Simulation summary

* Co<sub>4</sub>NiSi<sub>10</sub> (space group #139), Ir on the Co site (IrCo) (site 2 of 2), doped with 12.5% iridium: PBEsol+DMFT largest long-lived d-shell local moment in the paramagnetic state 0.050 μ_B, largest instantaneous d-electron local moment 1.277 μ_B
* In<sub>5</sub>AlN<sub>5</sub>As (space group #1): DFT (LDA) density of states within about 0.4 eV of the Fermi energy 0.070 states/eV per atom
* BeZn<sub>2</sub>STe<sub>2</sub> (10-10) surface (space group #186), 6.9 Å thick layer: DFT (r2SCAN) γ<sub>surf</sub> 0.26 J m-2
* stannite copper cadmium tin sulfide (space group #121): DFT-PBEsol threshold energy for strong absorption (10 per micrometer) 1.284 eV, reflectivity R(λ = 589 nm) 23.65 %, 589 nm refractive index 2.719, extinction coefficient k at 589 nm 0.644, 193 nm refractive index 2.177, extinction coefficient k at 193 nm 1.741
* LaRuIrGa<sub>2</sub> (space group #119): DFT-PBEsol mean atomic volume 18.4 Å³/atom
* TiAlNb2C4 (space group P-1): TM density of states within about 0.4 eV of the Fermi energy 0.221 states/eV per atom
* Sc<sub>6</sub>AsS<sub>5</sub> (space group #12): hybrid DFT (HSE06) density of states within about 0.4 eV of the Fermi energy 0.392 states/eV per atom
* YIn<sub>3</sub>N<sub>4</sub> (space group #221): DFT-PBEsol density of states within about 0.4 eV of the Fermi energy 0.211 states/eV per atom
* Cd<sub>3</sub>Zn<sub>3</sub>S<sub>2</sub>Se<sub>4</sub> (space group #6), Cl on the S site (ClS) (next to 2 Cd and 2 Zn), 1-in-4 replacement: hybrid DFT (HSE06) calculated largest eigenvalue gap in the neighborhood of the Fermi level 1.492 eV, calculated HOMO-LUMO gap 0.000 eV
* BaMnCO3F2 (space group P63/m): r2SCAN+rVV10 maximum atom-resolved spin moment 4.302 μ_B
* φ-AgIn<sub>2</sub>, Ga on the Ag site (GaAg), 1-in-8 replacement: AM05 density of states within about 0.4 eV of the Fermi energy 0.368 states/eV per atom
* CaRuP (101) surface (space group #129), 10.4 Å thick layer: DFT-PBEsol (remark: doubtful: the cells may differ in a second way, such as a distortion that only some of them made, so their differences needn't come from the stated change) work function 3.35 eV
* Ba<sub>3</sub>Mn<sub>3</sub>Zn<sub>3</sub>Se<sub>8</sub>S (space group #12), dopants close together: DFT (r2SCAN) (remark: not the ground state) total magnetic moment per cell 30 μ_B, maximum atom-resolved spin moment 4.604 μ_B, pair interaction energy (negative = attractive) -0.014 eV
* PdIn2 (space group Fm-3m), (111) surface, 14.7 Å film: r2SCAN+D3(BJ) γ<sub>surf</sub> 1.05 J m-2
* distrontium cuprate (space group #71), H on the O site (HO) (next to 1 Cu), 1-in-15 replacement: DFT (r2SCAN) density of states within about 0.4 eV of the Fermi energy 0.172 states/eV per atom
* Ca3Mg3In2Ga, (10-10) film, about 14 Å thick (on the ordered crystal's own axes), with Ba for the outermost Ca: hybrid DFT (HSE06) work function 2.60 eV
* Hf<sub>2</sub>VN<sub>3</sub> (space group #164): hybrid DFT (HSE06) (remark: doubtful) calculated electronic band gap 0.00 eV
* TiPtGe<sub>2</sub> (space group #26): DFT (r2SCAN) lattice parameter a 3.481 Å, b-axis length 6.420 Å, unit-cell parameter c 5.977 Å, ρ 9.652 g/cm3, average nearest-neighbour interatomic distance 2.550 Å, shortest nearest-neighbor distance 2.510 Å
* RhCo (10-10) surface (space group #164), 11.3 Å thick layer: hybrid DFT (HSE06) (remark: doubtful: it includes the strain energy of another functional's geometry) γ<sub>surf</sub> 2.16 J m-2
* 1T-PdSe2 (space group P-3m1), sheet, 1 layer: HSE06+D3(BJ) (remark: doubtful: it includes the strain energy of another functional's geometry) formation energy from the elements -0.10 eV atom⁻¹
* LuTaN<sub>2</sub>O (space group #26), neutral N vacancy (VN) (site 2 of 3), supercell size: 40 atoms, reference: pure elements: DFT-PBEsol formation energy E<sub>f</sub> 3.37 eV
* NbNi<sub>5</sub> (space group #216): MS-B86bl density of states within about 0.4 eV of the Fermi energy 0.873 states/eV per atom
* LuIn8As9 (space group R3m), far pair: r2SCAN0+SOC (remark: doubtful: it includes the strain energy of another functional's geometry) pair interaction energy (negative = attractive) -0.035 eV
* Tl<sub>4</sub>InBr<sub>5</sub> (110) surface (space group #87), 22.0 Å thick layer: SCAN+rVV10 electron affinity 2.99 eV